## Cd2SeO (P-4m2)
PBEsol+D3 results
remark: doubtful: the cell and its end members may not have kept one structure
mixing enthalpy with respect to F-43m CdSe and F-43m CdO: 72.97 meV atom⁻¹

## Li3Sc3Ag3Al2Ga (Imm2), -0.5% biaxial strain in the (001) plane
r²SCAN+D3(BJ)-ATM results
elastic strain energy: 0.304 meV atom⁻¹
average in-plane stress (σxx + σyy)/2 (tensile > 0): -0.593 GPa

## tetragonal Cs2CrF5 (P4/mmm)
MACE-MPA-0+D3(BJ) (machine-learned potential) results
shear modulus (VRH average): 10.53 GPa
Hill Young's modulus EH: 27.23 GPa
highest Γ-point phonon frequency of the simulation cell: 502.4 cm-1
VRH Poisson's ratio: 0.293
longitudinal sound speed in the polycrystalline material: 3.104 km/s
aggregate shear-wave velocity VS: 1.680 km/s

## cubic NbCoSi (F-43m), uniaxially strained by +1.5% along [111]
r²SCAN results
V/N: 14.7 Å^3/atom

## orthorhombic CoIrGe2 (Pmn2_1), [010] axis strained by +2%, remaining dimensions unchanged
r²SCAN results
average nearest-neighbour interatomic distance: 2.414 angstrom
shortest Ir nearest-neighbour distance: 2.421 angstrom
longest Ir–neighbour distance in the first coordination sphere: 3.092 angstrom

## RbKNaRhH6 (P3m1)
HSE results
theoretical minimum vertical band gap: 4.478 eV

## TiRu3B (Pm-3m)
r²SCAN results
density of states within about 0.2 eV of the Fermi energy: 0.480 states/eV per atom
polarization-averaged intraband plasma energy: 4.274 eV
orientationally averaged ρλ figure of merit: 13.39 10⁻¹⁶ Ω m²

## TaZrMn4 (F-43m)
AM05 results
net spin moment: 0.46 μB/atom

## tetragonal Al8Ge (I4/mmm)
rSCAN results
theoretical bandgap: 0.00 eV

## tetragonal ScAuAg (I4mm)
HISS results
density of states within about 0.2 eV of the Fermi energy: 0.280 states/eV per atom
avg. Fermi velocity vF: 6.825 10⁵ m/s

## KZrAsO5 (C2/c)
LDA results
theoretical bandgap: 3.07 eV

## TiGaSi (Cmcm)
GGA-PBEsol results
formation energy from the elements: -0.58 eV atom⁻¹

## rhombohedral SrPbTe2 (R-3m), at the lattice parameters of SrCaTe2
r²SCAN results
theoretical bandgap: 1.95 eV

## orthorhombic Y2RuNiZn (Imm2), +2% biaxial strain in (001), no Poisson relaxation
r²SCAN results
density of states within about 0.2 eV of the Fermi energy: 0.648 states/eV per atom
elastic strain energy: 10.19 meV atom⁻¹
average in-plane stress (σxx + σyy)/2 (tensile > 0): 4.019 GPa

## orthorhombic Sn2Si2CGe3 (Amm2), uniaxially strained by -4.5% along [001]
GGA-PBEsol results
elastic strain energy: 8.903 meV atom⁻¹
uniaxial stress σ (positive in tension): -2.840 GPa

## tetragonal ZrTiSi (I4/mmm)
PET-OMat-S (machine-learned potential) results
shear modulus (VRH average): 65.34 GPa
Hill Young's modulus EH: 167.0 GPa
elastic tensor component C11: 174.0 GPa
elastic tensor component C12: 116.8 GPa
elastic tensor component C13: 74.36 GPa
elastic tensor component C33: 249.2 GPa

## stannite copper cadmium tin sulfide
r²SCAN results
V/N: 21.2 Å^3/atom

## rhombohedral Na3MnH6 (R-3), under biaxial strain of -1.2% in the (11-20) plane
CHGNet 0.3.0 (machine-learned potential) results
lowest optical phonon frequency at Γ (imaginary shown as negative): 20.51 cm-1

## cubic HgAl2 (Fm-3m)
r²SCAN results
density ρ: 6.968 g/cm³
average nearest-neighbour interatomic distance: 2.701 angstrom
unit-cell parameter a: 6.237 angstrom
avg. NN distance at the Hg site (8 neighbors): 2.701 angstrom

## monoclinic lanthanum disulfide (LaS2) (P2_1/c), at the lattice parameters of LaSe2
LAK results
theoretical bandgap: 1.39 eV

## orthorhombic MgCd2Se3 (Cmc2_1), +2% biaxial strain in (001), no Poisson relaxation
HSE results
average nearest-neighbour interatomic distance: 2.640 angstrom
shortest Cd nearest-neighbour distance: 2.691 angstrom
longest Cd–neighbour distance in the first coordination sphere: 2.697 angstrom

## W3Ge2Si4 (C222)
HSE results
theoretical minimum vertical band gap: 0.911 eV

## Nb6IrPd (I4/mmm)
GGA-PBEsol results
lowest optical phonon frequency at Γ (imaginary shown as negative): 29.61 cm-1

## trigonal VCr2SiC4 (P3m1)
AM05 results
V/N: 10.2 Å^3/atom

## cubic Re2CoGa (F-43m)
SevenNet-l3i5 (machine-learned potential) results
elastic tensor component C11: 212.9 GPa
elastic tensor component C12: 216.5 GPa
elastic tensor component C44: 68.59 GPa

## rhombohedral VNbMoP3 (R3), under biaxial strain of -1.6% in the (0001) plane
SevenNet-0 (machine-learned potential) results
lowest optical phonon frequency at Γ (imaginary shown as negative): 104.3 cm-1

## rhombohedral scandium aluminate (ScAlO3) (R32)
RPA@r²SCAN results
formation energy from the elements: -3.54 eV atom⁻¹

## Sc2O3 (C2/m)
r²SCAN results
εs: 18.8
lab value: Sc2O3 (phase not stated): static permittivity = 14 (single crystal, 298 K, 50 Hz to 50 kHz)

## monoclinic selenium trioxide (SeO3) (P2_1/c)
rVV10 results
lowest optical phonon frequency at Γ (imaginary shown as negative): 44.47 cm-1

## monoclinic Cs2KLa3Te6 (C2/m)
r²SCAN+D3(BJ) results
remark: doubtful
conduction-band effective mass: 0.56 m₀

## trigonal MgZn5Se6 (P3m1)
r²SCAN+D3(BJ) results
remark: doubtful: it includes the strain energy of another functional's geometry
formation energy from the elements: -0.92 eV atom⁻¹

## hexagonal LiBaAs (P-6m2)
GGA-PBEsol results
formation energy from the elements: -0.97 eV atom⁻¹